Within HISS+SOC, CuHg2GaTeS3 in P1 is found to have a calculated smallest direct gap of 1.289 eV.
Within HSE, MgCdGe2P3As in P1 (+4.5% strain along [010], no Poisson relaxation) is found to have a calculated smallest direct gap of 1.549 eV.
Within BEEF-vdW, HfSn2PtS8 in C2/m is found to have a calculated smallest direct gap of 0.911 eV.
Na2CaCl4 in C2/m was studied in GGA-PBEsol, where its calculated smallest direct gap equals 5.083 eV.
NaGeAs in R3m was studied in PBE0, where its calculated smallest direct gap equals 1.843 eV.
Cs2HgTe in Fm-3m was studied in MS2, where its calculated smallest direct gap equals 2.151 eV.
Sr3Ca3GeS8 in R-3m was studied in LDA, where its calculated smallest direct gap equals 0.482 eV.
Se2Cl in C2/m was studied in M06-SX, where its calculated smallest direct gap equals 2.304 eV.